r2SCAN+rVV10 gives initially bare Rh(111), after adsorbing 4.0 N per nm² (0.75 nm² cell) (remark: its electronic state is in doubt; r2SCAN+rVV10's magnetism here may be an artefact) a number of cleaved back bonds in the supercell of 0. r2SCAN+rVV10 predicts that the reaction O-H* + BCl3 → O-BCl2* + HCl (first ligand exchange) on chlorinated α-Al2O3(0001), 5.1 Cl (terminal) and 5.1 OH (bridging) per square nanometre (1.37 nm² cell) has a zero-point correction to the barrier height measured from the adsorbed reactants of -0.15 eV, a ΔE_ZPE of the TS, referenced to infinitely separated reactants of -0.14 eV and a zero-point energy correction to the adsorption energy before reaction of 0.01 eV. r2SCAN gives an O atom (bonded to 2 Ga and 1 Zn; to 2 Ga without the defect; 3.18 Å from the defect) at an O vacancy (charge 0; the missing O was bonded to 2 In, 1 Ga and 1 Zn; nearest metals In at 1.9 Å, Ga at 2.2 Å, Zn at 2.4 Å, In at 2.8 Å and Ga at 3.5 Å) in amorphous In-Ga-Zn oxide (In:Ga:Zn = 2:3:1) (remark: not checked against measurements; a learned potential made the glass; with the core hole its sign may differ) an initial-state O 1s core-level shift (CLS) from the mean O binding energy in the defect-free film of -0.51 eV and an initial-state O 1s core-level binding energy shift relative to the same atom in the defect-free structure of 0.12 eV. r2SCAN predicts that Si_2O≡Si dangling bond near the Si(001)/HfO2 interface (0.4 Å into the Si from interface 1, the upper (001) face of Si against HfO2, total charge 0, reaction: Si• + H2S → Si-SH + H) (remark: one path at one site in one model; the bonds that change differ from those named; the released atom ends up bonded, not free; not checked against measurements) has a saddle-point energy relative to the neutral dangling bond and H2S at infinite separation of 0.46 eV and a FS energy referenced to the separated reactants, neutral dangling bond and gas-phase H2S of 0.07 eV.